CuSbTe (Pnma) | r²SCAN | shear modulus μ 23 GPa | elastic modulus 61 GPa
Nb3B2 (P4/mbm) | r2SCAN+rVV10 | ρ 7.90 g/cc | energy above the lowest-energy combination of other phases -34 meV atom⁻¹ | cohesive energy E<sub>c</sub> 7.31 eV/atom | DOS at the Fermi level 0.27 per eV per atom [measured: density = 7.99 g/cm³ (D5a, tetragonal, calculated from lattice constants, X-ray)]
BaSrZnP₂ (Cmc2₁) | r2SCAN+rVV10 | V/N 28.0 Å3/atom
Rb-Ag-Sn compound RbAgSn<sub>3</sub> (I4mm), neutral V<sub>Sn</sub> | r2SCAN+rVV10 | net magnetic moment of the vacancy supercell relative to the pristine supercell 0.00 μB
hafnium tantalum carbide (HfTa<sub>2</sub>C<sub>2</sub>) (Immm) | r²SCAN | elongation of the equilibrium crystal shape 1.01 | ECS flatness 1.04 | Wulff area ratio A<sub>hkl</sub>/A<sub>total</sub> for the dominant form 60 % | average surface energy γ<sub>avg</sub> of the Wulff particle 2.33 J/m^2 | formation energy ΔE<sub>f</sub> for a 5 nm crystallite -0.483 eV/atom | degree of sphericity of the equilibrium crystal habit 0.84
La5HgTe4 (I4/m) | r2SCAN+rVV10 | bulk elastic modulus 58 GPa
La<sub>5</sub>N<sub>4</sub>F (Immm), neutral V<sub>N</sub> | r²SCAN | net magnetic moment of the vacancy supercell relative to the pristine supercell 0.00 μB
NaGeSbO<sub>5</sub> (C2/c) | r²SCAN | ρ 4.99 g/cc | energy above the lowest-energy combination of other phases -12 meV atom⁻¹ | cohesive energy E<sub>c</sub> 4.50 eV/atom